Compound; Case; Method; Remark; Result
α-cristobalite SiO2(101) with 4.9 NH2 per 100 Å²; etch step (*O)3Si(NH2) + HF(g) → (*O)2SiF(NH2) + *OH (HF breaking the Si-O back bond, with a neighbouring group of the surface as the proton's relay), 1.63 nm² cell; transition-state theory on rev-vdW-DF2//r²SCAN+rVV10; "r2SCAN+rVV10 missed its lab check on barriers; the surface is metastable, as it has a lower form"; "log₁₀ of the barrier-crossing rate (s⁻¹ per free site) from the gas phase at 250 °C and 1 Torr -5.5; log₁₀ of the barrier-crossing rate (s⁻¹ per free site) from the gas phase at 600 °C and 1 Torr -2.4; log₁₀ of the surface reaction rate constant k (s⁻¹) from the adsorbed state at 25 °C -11.7; log₁₀ of the surface reaction rate constant k (s⁻¹) from the adsorbed state at 250 °C -1.3; log₁₀ of the surface reaction rate constant k (s⁻¹) from the adsorbed state at 600 °C 4.2"
clean (0001) face of beta-Si3N4; etch step CHF3(g) → CHF (on 1 N) + 2 F (each on 1 Si), with the surface's Si-N parted, and Si-N and Si-N formed (CHF3 breaking its C-F bond), 1.50 nm² cell; transition-state theory on HSE06-D3(BJ)//r²SCAN+rVV10; "not checked against measurements; the surface is metastable, as it has a lower form"; "log₁₀ of the barrier-crossing rate (s⁻¹ per free site) from the gas phase at 600 °C and 1 Torr 4.5; log10 rate constant for passage from the start of the path through the transition state (s⁻¹, T = 25 °C) 9.2; log10 rate constant for passage from the start of the path through the transition state (s⁻¹, T = 250 °C) 10.8; log10 rate constant for passage from the start of the path through the transition state (s⁻¹, T = 600 °C) 11.6"